Calculated properties

| Crystal | Space group | Theory | Result |
|---|---|---|---|
| monoclinic AgB4O6F | #5 | r2SCAN | 11 component of the elastic stiffness tensor in Voigt notation 140 GPa; 12 component of the elastic stiffness tensor in Voigt notation 44.9 GPa; 13 component of the elastic stiffness tensor in Voigt notation 13.7 GPa; 22 component of the elastic stiffness tensor in Voigt notation 166 GPa; 23 component of the elastic stiffness tensor in Voigt notation 12.4 GPa; 33 component of the elastic stiffness tensor in Voigt notation 31.9 GPa |
| tetragonal Ga3Ni12Co | #123 | r2SCAN | cobalt 3d density of states at the Fermi energy per eV per cobalt atom 1.02; nickel 3d density of states at the Fermi energy per eV per nickel atom 0.57; gallium 4s density of states at the Fermi energy per eV per gallium atom 0.067; gallium 4p density of states at the Fermi energy per eV per gallium atom 0.14 |
| Y2IrPt3Si4 | P-4m2 | r2SCAN | shear elastic modulus 71.8 GPa; Young's modulus 190 GPa; Poisson's ratio 0.32; volumetric mass density 10.5 g/cm^3; bulk modulus −V(∂P/∂V) 178 GPa; universal anisotropic index 0.21 |
| tetragonal Al4Cu9Sr | #140 | r2SCAN | avg. Bader charge (Sr) 1.39 e; avg. Bader charge (Cu) -0.77 e; avg. Bader charge (Al) 1.39 e |
| BaInNpBr6 | P-31c | r2SCAN+U | magnitude of ms(Np) with SOC 3.65 μB; total spin moment (SOC included) 3.88 μB per formula unit |
| monoclinic C12H12N2S2 | #4 | r2SCAN+rVV10 | incompressibility 12 GPa |
| AsPSe4 | C2/c | r2SCAN+rVV10 | DOS effective mass md* of the conduction band 2.2 m0; CB effective density of states at 300 K 8e+19 per cm³; energy difference between the first and second conduction bands 0.10 eV; effective mass (holes) 0.65 m0; valence band DOS mass 1.1 m0; valence band effective density of states Nv at 300 K 2.9e+19 per cm³ |
| monoclinic Ru2Ag3LiO6 | #12 | r2SCAN | electron occupation of the 4d subshell per silver atom 9.7; silver 4d band centre (filled states only, Fermi level at zero) -4.24 eV; electron occupation of the 4d subshell per ruthenium atom 5.9; ruthenium 4d band centre (filled states only, Fermi level at zero) -4.03 eV; electron occupation of the 2p subshell per oxygen atom 4.9; oxygen 2p band centre (filled states only, Fermi level at zero) -4.84 eV |
| Hf2Cr3Ir | P63/mmc | r2SCAN | net magnetic moment μ 0.3 μ_B/atom |
| triclinic CuY2KBr8 | #2 | r2SCAN+rVV10 shifted to the HSE06 gap | photon energy at which the direct absorption coefficient reaches 1 μm⁻¹ 4.03 eV; calculated offset of the absorption onset above the band gap 0.61 eV; photon energy at which the direct absorption coefficient reaches 10 μm⁻¹ 5.84 eV; α at 589 nm (direct transitions only) 0.00 per μm; photovoltaic efficiency limit of a 0.5 μm film from direct optical transitions 0.2 % |
| tetragonal SnPtRhMg | #119 | r2SCAN | L* 73; CIELAB red-green coordinate a* 4; CIE b* 1; colour coordinate C* (CIELAB) 4 |
| monoclinic MgSbO2Cl | #11 | HSE06 | calculated Eg 4.3 eV |
| ScMgNi4 | F-43m | r2SCAN | wavelength at the reflectance minimum 440 nm; reflectivity at the dip wavelength 45 % |
| orthorhombic FeNaK2O3 | #67 | r2SCAN | mean atomic spin moment of iron including its induced spin density 4.75 μB |
| orthorhombic Al6Ru5Mg | #71 | r2SCAN | electron occupation of the 4d subshell per ruthenium atom 7.7; ruthenium 4d band centre (filled states only, Fermi level at zero) -2.21 eV; electron occupation of the 3p subshell per aluminum atom 2.1; aluminum 3p band centre (filled states only, Fermi level at zero) -3.82 eV |
| CsLu2F8 | Cmmm | r2SCAN | heat of formation -3.8 eV/atom |
| triclinic SrAgS2O8 | #2 | r2SCAN | NN S–O separation 1.46 Å; NN Ag–O separation 2.19 Å; NN Sr–O separation 2.69 Å |
| monoclinic ordered Ba0.5Sr1.5PuN3 | #12 | r2SCAN | heat of formation -1.1 eV/atom |
| ThCu5In | Pnma | r2SCAN | mean Th Bader volume 21.6 Å³; mean Cu Bader volume 13.9 Å³; mean In Bader volume 19.5 Å³ |
| CaAg2SnSe4 | I222 | r2SCAN+rVV10 | heat of formation -0.7 eV/atom |
| monoclinic PaRb3Ge2Se6 | #12 | r2SCAN+rVV10 | calculated SOC-corrected minimum direct gap 1.26 eV |
| orthorhombic Sn2InMnSe5 | #36 | r2SCAN+rVV10 | heat of formation -0.6 eV/atom |
| C6H8Cl2CuN4 | P-1 | r2SCAN+rVV10 shifted to the HSE06 gap | refractive index extrapolated to infinite wavelength 1.75; optical permittivity ε_opt 3.06; refractive index at 589 nm 1.78; birefringence Δn at long wavelengths 0.172; birefringence at 589 nm 0.185; constringence 35 |
| KZnGaF6 | Imma | r2SCAN | volumetric mass density 3.60 g/cm^3 |